clean (0001)-oriented α-Al2O3 surface, C atom (bonded to 3 H and Al, and to Al of the surface) of intact adsorbed AlMeCl2, adsorbed at an areal density of 0.73/nm²; HSE06 ΔSCF on r²SCAN+rVV10 geometries (remark: not checked against measurements); core-level C 1s binding-energy shift (relative to C bonded to 3 H and Al in gaseous AlMeCl2) -0.84 eV
aqueous cleavage of the B-N bond of B(NH2)2-NHB(NH2)2 (a cluster model of boron nitride) by water, neat H₂O, associative path, 3 added explicit H₂O; B3LYP-D4/C-PCM (remark: this method missed its lab check); increase in Gibbs energy at 25 °C across the pair of points setting the barrier in ωB97M-V 90.3 kJ/mol